DFT results

Fe2Pt2Ni3 (space group C2/m), (100)-oriented surface, 8.1 Å thick layer / PBEsol+DMFT / largest lasting magnetic moment of any d shell in the paramagnetic regime 2.829 μB / largest instantaneous d-electron local moment 2.965 μB
Nb2CN (space group P-6m2), As substituting for N (site 2 of 2), 1 in 12 / r²SCAN+D3(BJ)-ATM / energy of substitution 4.45 eV